First-principles data

We ran HSE06 on Hg₂SeTe₂Zn in Imm2 (under uniaxial strain of -3.6% in the [100] direction) and found that its volume is 31 Å³ per atom.